Relaxed structures from a DFT study of the reaction Ge-H* + Ti(NMe2)4 → Ge-NMe2* + TiH(NMe2)3 (ligand's swap with surface hydrogen) on Ge(100)-(2×1), with one H on each dimer atom

They can include metastable forms and reference structures, such as a clean host or a free molecule. Learned potentials proposed many of the starting structures, and made any amorphous part.

A slab (C8Ge56H48N4Ti), relaxed in r2SCAN+rVV10 with the first 32 atoms held:
117
Lattice="11.3135 0 0 0 11.3135 0 0 0 30" pbc="T T F"
H 3.677 0.849 6.007
H 9.331 0.846 6
H 4.808 1.98 6.007
H 10.467 1.982 6
H 0.846 3.674 6
H 6.505 3.677 6.007
H 1.982 4.811 6
H 7.637 4.808 6.007
H 3.674 6.503 6
H 9.334 6.505 6.007
H 4.811 7.639 6
H 10.465 7.637 6.007
H 0.849 9.334 6.007
H 6.503 9.331 6
H 1.98 10.465 6.007
H 7.639 10.467 6
Ge 2.828 0 6.937
Ge 8.485 0 6.937
Ge 0 2.828 6.937
Ge 5.657 2.828 6.937
Ge 2.828 5.657 6.937
Ge 8.485 5.657 6.937
Ge 0 8.485 6.937
Ge 5.657 8.485 6.937
Ge 1.414 1.414 8.352
Ge 7.071 1.414 8.352
Ge 4.243 4.243 8.352
Ge 9.899 4.243 8.352
Ge 1.414 7.071 8.352
Ge 7.071 7.071 8.352
Ge 4.243 9.899 8.352
Ge 9.899 9.899 8.352
Ge 11.291 0.023 9.757
Ge 2.807 2.85 9.758
Ge 8.506 2.806 9.758
Ge 0.02 5.637 9.757
Ge 5.636 5.679 9.759
Ge 2.852 8.463 9.757
Ge 8.461 8.507 9.759
Ge 5.681 11.289 9.757
Ge 4.247 1.412 11.08
Ge 7.072 4.243 11.085
Ge 9.896 7.071 11.085
Ge 1.416 9.9 11.079
Ge 1.414 4.246 11.249
Ge 9.895 1.411 11.254
Ge 4.247 7.075 11.254
Ge 7.068 9.897 11.258
Ge 5.659 2.825 12.444
Ge 11.31 8.491 12.438
Ge 2.834 11.309 12.44
Ge 8.483 5.656 12.452
Ge 11.31 2.831 12.703
Ge 2.83 5.661 12.706
Ge 5.658 8.485 12.727
Ge 8.482 11.309 12.719
Ge 1.496 1.336 13.978
Ge 6.986 1.494 14.009
Ge 4.325 4.164 13.992
Ge 9.818 4.321 14.004
Ge 7.161 6.989 14.018
Ge 1.33 7.157 13.986
Ge 9.977 9.81 14.006
Ge 4.155 9.982 14.016
Ge 3.344 2.31 15.247
Ge 0.531 10.798 15.243
Ge 5.107 0.55 15.261
Ge 7.957 3.353 15.267
Ge 6.189 5.115 15.259
Ge 10.795 6.183 15.252
Ge 9.028 7.946 15.28
Ge 2.275 9.021 15.257
H 5.458 0.2 16.717
H 2.96 2.686 16.689
H 8.328 2.976 16.713
H 5.797 5.463 16.705
H 11.213 5.794 16.681
H 8.651 8.321 16.726
H 2.601 8.642 16.71
H 0.19 11.207 16.685
H 8.979 10.764 16.784
H 5.109 9.11 16.892
H 6.311 7.867 17.276
H 7.458 11.135 17.619
C 5.44 8.4 17.667
H 4.629 7.666 17.8
C 8.523 10.955 17.77
H 8.659 5.61 17.862
H 10.667 9.239 18.12
H 8.982 0.564 18.157
H 9.767 6.834 18.5
N 8.714 9.853 18.675
C 8.974 6.139 18.78
H 4.249 10.538 18.767
H 6.459 5.328 18.931
N 5.764 9.078 18.903
C 10.101 9.601 18.994
N 7.872 6.833 19.393
H 10.605 10.506 19.362
H 9.406 5.382 19.451
C 4.632 9.776 19.462
Ti 7.502 8.708 19.604
H 3.798 9.088 19.675
C 6.81 5.93 19.783
H 10.183 8.837 19.778
H 5.949 6.484 20.17
H 4.913 10.271 20.393
H 7.137 5.23 20.567
H 7.923 11.229 21.021
N 7.49 9.222 21.448
C 7.757 10.577 21.88
H 7.088 7.314 22.224
H 8.648 10.628 22.525
H 6.916 10.986 22.46
C 7.277 8.333 22.567
H 8.154 8.304 23.231
H 6.419 8.652 23.176

A slab (C8Ge56H48N4Ti), relaxed in r2SCAN+rVV10 with the first 32 atoms held:
117
Lattice="11.3135 0 0 0 11.3135 0 0 0 30" pbc="T T F"
H 3.677 0.849 6.007
H 9.331 0.846 6
H 4.808 1.98 6.007
H 10.467 1.982 6
H 0.846 3.674 6
H 6.505 3.677 6.007
H 1.982 4.811 6
H 7.637 4.808 6.007
H 3.674 6.503 6
H 9.334 6.505 6.007
H 4.811 7.639 6
H 10.465 7.637 6.007
H 0.849 9.334 6.007
H 6.503 9.331 6
H 1.98 10.465 6.007
H 7.639 10.467 6
Ge 2.828 0 6.937
Ge 8.485 0 6.937
Ge 0 2.828 6.937
Ge 5.657 2.828 6.937
Ge 2.828 5.657 6.937
Ge 8.485 5.657 6.937
Ge 0 8.485 6.937
Ge 5.657 8.485 6.937
Ge 1.414 1.414 8.352
Ge 7.071 1.414 8.352
Ge 4.243 4.243 8.352
Ge 9.899 4.243 8.352
Ge 1.414 7.071 8.352
Ge 7.071 7.071 8.352
Ge 4.243 9.899 8.352
Ge 9.899 9.899 8.352
Ge 11.289 0.022 9.758
Ge 8.506 2.807 9.758
Ge 2.806 2.852 9.758
Ge 0.018 5.637 9.757
Ge 5.635 5.677 9.759
Ge 2.852 8.463 9.756
Ge 8.464 8.509 9.76
Ge 5.682 11.289 9.755
Ge 4.247 1.413 11.076
Ge 7.071 4.242 11.087
Ge 9.898 7.072 11.089
Ge 1.412 9.896 11.079
Ge 1.408 4.245 11.25
Ge 9.893 1.412 11.255
Ge 4.245 7.073 11.253
Ge 7.074 9.904 11.257
Ge 2.827 0.003 12.43
Ge 5.664 2.816 12.445
Ge 0.005 8.484 12.449
Ge 8.477 5.663 12.451
Ge 8.485 0.001 12.729
Ge 11.303 2.831 12.708
Ge 2.824 5.66 12.704
Ge 5.662 8.489 12.714
Ge 1.493 1.334 13.982
Ge 6.987 1.498 14.032
Ge 4.318 4.157 13.974
Ge 9.809 4.327 14.002
Ge 7.155 7.001 14.019
Ge 1.337 7.151 14.011
Ge 9.986 9.812 14.007
Ge 4.157 9.987 13.986
Ge 3.344 2.309 15.243
Ge 6.158 5.131 15.246
Ge 0.541 10.787 15.249
Ge 5.097 0.537 15.26
Ge 7.942 3.383 15.274
Ge 10.785 6.181 15.263
Ge 9.034 7.952 15.277
Ge 2.308 9.022 15.257
H 9.027 0.354 16.584
H 5.414 0.149 16.714
H 2.964 2.69 16.686
H 8.323 3.044 16.726
H 5.718 5.48 16.677
H 11.152 5.789 16.707
H 8.713 8.33 16.734
H 2.718 8.661 16.697
H 0.174 11.189 16.686
H 7.828 10.408 16.925
H 6.182 8.406 17.396
C 8.369 11.248 17.364
H 7.635 0.72 17.609
H 7.727 6.356 17.6
H 0.312 9.406 18.072
H 0.76 7.693 18.173
H 10.521 1.101 18.412
C 6.347 8.54 18.479
N 9.119 10.84 18.523
C 7.77 6.608 18.672
H 6.267 9.612 18.69
C 0.498 8.584 18.764
N 7.634 8.027 18.888
H 5.522 8.033 19.001
C 9.814 0.647 19.123
H 8.726 6.251 19.055
H 6.963 6.047 19.165
H 9.118 1.437 19.443
H 1.383 8.837 19.37
N 10.649 8.349 19.584
Ti 8.956 9.229 19.564
H 10.387 0.33 19.998
H 11.079 6.33 20.044
C 10.859 7.286 20.543
H 9.97 7.145 21.165
H 0.391 7.507 21.212
H 6.494 9.206 21.288
N 8.541 9.647 21.396
H 10.534 10.098 21.872
C 7.231 9.581 22
C 9.54 10.122 22.326
H 6.893 10.569 22.349
H 9.341 11.154 22.655
H 7.222 8.91 22.873
H 9.573 9.495 23.23

A slab (C8Ge56H48N4Ti), relaxed in r2SCAN+rVV10 with the first 32 atoms held:
117
Lattice="11.3135 0 0 0 11.3135 0 0 0 30" pbc="T T F"
H 3.677 0.848 6.007
H 9.331 0.846 6
H 4.808 1.98 6.007
H 10.467 1.982 6
H 0.846 3.674 6
H 6.505 3.677 6.007
H 1.982 4.811 6
H 7.637 4.808 6.007
H 3.674 6.503 6
H 9.334 6.505 6.007
H 4.811 7.639 6
H 10.465 7.637 6.007
H 0.848 9.334 6.007
H 6.503 9.331 6
H 1.98 10.465 6.007
H 7.639 10.467 6
Ge 2.828 0 6.937
Ge 8.485 0 6.937
Ge 0 2.828 6.937
Ge 5.657 2.828 6.937
Ge 2.828 5.657 6.937
Ge 8.485 5.657 6.937
Ge 0 8.485 6.937
Ge 5.657 8.485 6.937
Ge 1.414 1.414 8.352
Ge 7.071 1.414 8.352
Ge 4.243 4.243 8.352
Ge 9.899 4.243 8.352
Ge 1.414 7.071 8.352
Ge 7.071 7.071 8.352
Ge 4.243 9.899 8.352
Ge 9.899 9.899 8.352
Ge 11.291 0.021 9.759
Ge 8.507 2.805 9.757
Ge 2.807 2.85 9.758
Ge 0.019 5.637 9.757
Ge 5.634 5.68 9.758
Ge 2.85 8.464 9.758
Ge 8.463 8.509 9.759
Ge 5.681 11.289 9.757
Ge 4.244 1.41 11.08
Ge 7.07 4.242 11.079
Ge 9.899 7.075 11.086
Ge 1.413 9.898 11.086
Ge 1.411 4.243 11.25
Ge 9.895 1.409 11.255
Ge 4.245 7.076 11.254
Ge 7.073 9.902 11.259
Ge 5.66 2.822 12.439
Ge 8.479 5.66 12.439
Ge 2.831 11.311 12.443
Ge 0 8.487 12.453
Ge 11.308 2.826 12.706
Ge 2.824 5.661 12.704
Ge 5.661 8.489 12.719
Ge 8.486 11.312 12.728
Ge 1.492 1.331 13.991
Ge 6.988 1.502 14.015
Ge 4.319 4.16 13.978
Ge 9.813 4.327 13.987
Ge 7.159 6.994 14.007
Ge 1.335 7.152 14.006
Ge 9.981 9.81 14.02
Ge 4.162 9.984 14.008
Ge 3.346 2.311 15.247
Ge 6.171 5.126 15.242
Ge 5.108 0.549 15.26
Ge 7.948 3.382 15.256
Ge 10.785 6.175 15.255
Ge 9.023 7.943 15.281
Ge 2.303 9.014 15.267
Ge 0.542 10.782 15.26
H 5.46 0.196 16.715
H 2.971 2.694 16.69
H 8.326 3.057 16.71
H 5.764 5.466 16.684
H 11.172 5.759 16.685
H 8.649 8.318 16.727
H 2.68 8.641 16.713
H 0.194 11.177 16.704
H 6.194 7.967 16.801
H 7.881 0.526 16.865
H 9.147 10.673 17.286
H 5.822 9.506 17.603
C 8.585 0.222 17.656
H 9.296 1.053 17.792
C 5.988 8.442 17.774
H 0.031 8.202 17.928
H 7.668 6.285 18.196
H 5.053 7.999 18.151
H 10.048 7.172 18.549
H 6.405 1.38 18.722
N 7.07 8.257 18.705
C 10.768 7.94 18.834
H 0.383 10.398 18.901
N 7.895 11.209 18.884
C 7.304 6.874 19.054
C 7.173 1.022 19.425
H 6.389 6.388 19.424
N 10.108 9.094 19.387
H 0.167 7.493 19.544
H 7.843 1.873 19.625
Ti 8.229 9.471 19.604
H 8.058 6.797 19.849
C 11.052 10.128 19.752
H 10.533 11.038 20.07
H 6.682 0.744 20.358
H 0.399 9.811 20.573
H 5.763 8.762 21.132
N 7.687 9.533 21.439
C 6.398 9.117 21.945
H 9.532 10.285 22.106
H 5.878 9.947 22.447
C 8.56 9.983 22.5
H 6.497 8.307 22.684
H 8.13 10.845 23.034
H 8.734 9.193 23.246

A slab (C2Ge56H29N), relaxed in r2SCAN+rVV10 with the first 32 atoms held:
88
Lattice="11.3135 0 0 0 11.3135 0 0 0 30" pbc="T T F"
H 3.677 0.849 6.007
H 9.331 0.846 6
H 4.808 1.98 6.007
H 10.467 1.982 6
H 0.846 3.674 6
H 6.505 3.677 6.007
H 1.982 4.811 6
H 7.637 4.808 6.007
H 3.674 6.503 6
H 9.334 6.505 6.007
H 4.811 7.639 6
H 10.465 7.637 6.007
H 0.849 9.334 6.007
H 6.503 9.331 6
H 1.98 10.465 6.007
H 7.639 10.467 6
Ge 2.828 0 6.937
Ge 8.485 0 6.937
Ge 0 2.828 6.937
Ge 5.657 2.828 6.937
Ge 2.828 5.657 6.937
Ge 8.485 5.657 6.937
Ge 0 8.485 6.937
Ge 5.657 8.485 6.937
Ge 1.414 1.414 8.352
Ge 7.071 1.414 8.352
Ge 4.243 4.243 8.352
Ge 9.899 4.243 8.352
Ge 1.414 7.071 8.352
Ge 7.071 7.071 8.352
Ge 4.243 9.899 8.352
Ge 9.899 9.899 8.352
Ge 11.291 0.02 9.758
Ge 8.507 2.805 9.755
Ge 2.807 2.85 9.759
Ge 0.023 5.636 9.759
Ge 5.635 5.679 9.757
Ge 2.847 8.465 9.758
Ge 8.463 8.508 9.759
Ge 5.68 11.291 9.758
Ge 4.245 1.413 11.084
Ge 7.071 4.239 11.08
Ge 9.901 7.074 11.086
Ge 1.407 9.895 11.09
Ge 9.895 1.411 11.249
Ge 4.243 7.074 11.25
Ge 1.415 4.244 11.253
Ge 7.074 9.904 11.256
Ge 5.659 2.828 12.448
Ge 8.489 5.65 12.438
Ge 2.831 11.309 12.442
Ge 11.3 8.491 12.463
Ge 8.49 0 12.721
Ge -0.001 2.821 12.703
Ge 2.833 5.66 12.71
Ge 5.658 8.487 12.71
Ge 1.497 1.331 13.99
Ge 6.988 1.497 14.011
Ge 4.327 4.166 14.001
Ge 9.817 4.311 13.993
Ge 7.147 6.976 13.988
Ge 1.338 7.153 14.002
Ge 9.963 9.814 14.038
Ge 4.161 9.982 14.007
Ge 3.348 2.307 15.249
Ge 5.11 0.544 15.263
Ge 7.953 3.364 15.267
Ge 6.186 5.128 15.267
Ge 10.811 6.15 15.257
Ge 9.018 7.884 15.274
Ge 2.296 9.018 15.266
Ge 0.535 10.79 15.259
H 6.513 8.75 16.433
H 5.456 0.187 16.718
H 2.968 2.68 16.693
H 8.341 2.995 16.71
H 5.807 5.518 16.705
H 11.188 5.756 16.696
H 2.676 8.64 16.71
H 0.187 11.196 16.702
H 7.55 10.135 16.842
N 8.459 8.206 17.016
C 7.31 9.089 17.102
H 9.832 9.636 17.822
H 10.366 7.94 17.86
C 9.498 8.595 17.957
H 6.914 9.085 18.123
H 9.118 8.498 18.979

A slab (C2Ge56H29N), relaxed in r2SCAN+rVV10 with the first 32 atoms held:
88
Lattice="11.3135 0 0 0 11.3135 0 0 0 30" pbc="T T F"
H 3.677 0.849 6.007
H 9.331 0.846 6
H 4.808 1.98 6.007
H 10.467 1.982 6
H 0.846 3.674 6
H 6.505 3.677 6.007
H 1.982 4.811 6
H 7.637 4.808 6.007
H 3.674 6.503 6
H 9.334 6.505 6.007
H 4.811 7.639 6
H 10.465 7.637 6.007
H 0.849 9.334 6.007
H 6.503 9.331 6
H 1.98 10.465 6.007
H 7.639 10.467 6
Ge 2.828 0 6.937
Ge 8.485 0 6.937
Ge 0 2.828 6.937
Ge 5.657 2.828 6.937
Ge 2.828 5.657 6.937
Ge 8.485 5.657 6.937
Ge 0 8.485 6.937
Ge 5.657 8.485 6.937
Ge 1.414 1.414 8.352
Ge 7.071 1.414 8.352
Ge 4.243 4.243 8.352
Ge 9.899 4.243 8.352
Ge 1.414 7.071 8.352
Ge 7.071 7.071 8.352
Ge 4.243 9.899 8.352
Ge 9.899 9.899 8.352
Ge 11.291 0.022 9.757
Ge 2.807 2.849 9.758
Ge 8.506 2.81 9.757
Ge 0.02 5.634 9.758
Ge 5.637 5.679 9.758
Ge 2.851 8.463 9.754
Ge 8.463 8.507 9.759
Ge 5.679 11.289 9.758
Ge 4.243 1.411 11.083
Ge 7.076 4.249 11.089
Ge 9.896 7.068 11.086
Ge 1.417 9.899 11.08
Ge 9.895 1.414 11.249
Ge 4.245 7.075 11.248
Ge 1.413 4.242 11.253
Ge 7.067 9.896 11.257
Ge 5.661 2.825 12.439
Ge 0.005 8.482 12.438
Ge 2.829 11.311 12.448
Ge 8.478 5.67 12.463
Ge 8.483 -0.001 12.71
Ge 11.31 2.825 12.709
Ge 2.835 5.658 12.702
Ge 5.656 8.48 12.72
Ge 1.491 1.331 13.999
Ge 6.988 1.496 14.005
Ge 4.325 4.159 13.986
Ge 9.817 4.319 14.002
Ge 7.155 7.007 14.037
Ge 1.345 7.154 13.993
Ge 9.994 9.825 13.99
Ge 4.16 9.981 14.011
Ge 3.35 2.308 15.248
Ge 5.113 0.546 15.261
Ge 7.952 3.361 15.265
Ge 6.179 5.12 15.255
Ge 10.821 6.16 15.258
Ge 9.085 7.952 15.273
Ge 2.292 9.017 15.267
Ge 0.53 10.786 15.265
H 8.143 10.428 16.424
H 5.473 0.195 16.716
H 2.977 2.691 16.691
H 8.327 2.981 16.709
H 5.769 5.464 16.698
H 11.214 5.785 16.697
H 2.653 8.63 16.712
H 0.143 11.166 16.703
H 6.792 9.347 16.838
N 8.751 8.503 17.017
C 7.83 9.624 17.097
H 7.357 7.08 17.801
H 9.069 6.603 17.857
C 8.385 7.448 17.951
H 7.819 10.024 18.117
H 8.456 7.827 18.976

A slab (C2Ge56H29N), relaxed in r2SCAN+rVV10 with the first 32 atoms held:
88
Lattice="11.3135 0 0 0 11.3135 0 0 0 30" pbc="T T F"
H 3.677 0.849 6.007
H 9.331 0.846 6
H 4.808 1.98 6.007
H 10.467 1.982 6
H 0.846 3.674 6
H 6.505 3.677 6.007
H 1.982 4.811 6
H 7.637 4.808 6.007
H 3.674 6.503 6
H 9.334 6.505 6.007
H 4.811 7.639 6
H 10.465 7.637 6.007
H 0.849 9.334 6.007
H 6.503 9.331 6
H 1.98 10.465 6.007
H 7.639 10.467 6
Ge 2.828 0 6.937
Ge 8.485 0 6.937
Ge 0 2.828 6.937
Ge 5.657 2.828 6.937
Ge 2.828 5.657 6.937
Ge 8.485 5.657 6.937
Ge 0 8.485 6.937
Ge 5.657 8.485 6.937
Ge 1.414 1.414 8.352
Ge 7.071 1.414 8.352
Ge 4.243 4.243 8.352
Ge 9.899 4.243 8.352
Ge 1.414 7.071 8.352
Ge 7.071 7.071 8.352
Ge 4.243 9.899 8.352
Ge 9.899 9.899 8.352
Ge 11.291 0.022 9.757
Ge 8.506 2.81 9.758
Ge 2.806 2.85 9.758
Ge 0.02 5.635 9.759
Ge 5.637 5.679 9.758
Ge 2.851 8.463 9.754
Ge 8.463 8.507 9.759
Ge 5.679 11.29 9.758
Ge 4.243 1.412 11.082
Ge 7.076 4.249 11.089
Ge 9.897 7.069 11.087
Ge 1.417 9.899 11.08
Ge 4.245 7.075 11.248
Ge 9.896 1.414 11.25
Ge 1.412 4.242 11.253
Ge 7.068 9.896 11.256
Ge 2.829 -0.001 12.445
Ge 5.66 2.826 12.44
Ge 0.006 8.482 12.44
Ge 8.479 5.669 12.463
Ge 11.31 2.824 12.71
Ge 2.835 5.658 12.702
Ge 5.657 8.48 12.719
Ge 8.484 11.312 12.712
Ge 1.492 1.33 13.999
Ge 6.988 1.496 14.005
Ge 4.325 4.158 13.987
Ge 9.817 4.319 14.002
Ge 7.155 7.007 14.036
Ge 1.346 7.153 13.995
Ge 9.995 9.824 13.993
Ge 4.161 9.983 14.006
Ge 3.349 2.308 15.248
Ge 5.112 0.546 15.26
Ge 7.951 3.361 15.265
Ge 6.178 5.121 15.256
Ge 10.821 6.159 15.259
Ge 9.084 7.95 15.275
Ge 2.298 9.018 15.265
Ge 0.533 10.784 15.266
H 8.14 10.426 16.431
H 5.47 0.195 16.715
H 2.977 2.688 16.692
H 8.325 2.981 16.71
H 5.77 5.463 16.7
H 11.217 5.778 16.697
H 2.677 8.636 16.706
H 0.15 11.165 16.705
H 6.787 9.348 16.841
N 8.746 8.501 17.017
C 7.825 9.621 17.101
H 7.361 7.074 17.81
H 9.076 6.606 17.862
C 8.388 7.448 17.954
H 7.817 10.018 18.122
H 8.461 7.832 18.977

A molecule (C6H19N3Ti), relaxed in r2SCAN+rVV10:
29
C6H19N3Ti
H 0.397 -0.577 -2.252
Ti 0.103 -0.15 -0.581
C 2.574 -0.114 1.246
N 1.752 0.377 0.17
C 2.33 1.509 -0.528
H 3.559 -0.443 0.885
H 2.747 0.664 2.002
H 2.089 -0.958 1.738
H 2.476 2.366 0.145
H 1.675 1.832 -1.345
H 3.301 1.257 -0.973
C -1.831 -1.986 0.947
N -0.591 -1.677 0.283
C 0.328 -2.798 0.225
H -2.478 -1.108 0.968
H -1.66 -2.305 1.984
H -2.369 -2.8 0.44
H 1.246 -2.515 -0.303
H 0.61 -3.142 1.23
H -0.106 -3.649 -0.316
C -2.394 0.901 -1.198
N -1.141 1.27 -0.569
C -1.108 2.636 -0.114
H -2.361 -0.14 -1.54
H -3.24 0.999 -0.502
H -2.605 1.523 -2.078
H -0.149 2.856 0.356
H -1.257 3.342 -0.944
H -1.899 2.83 0.624
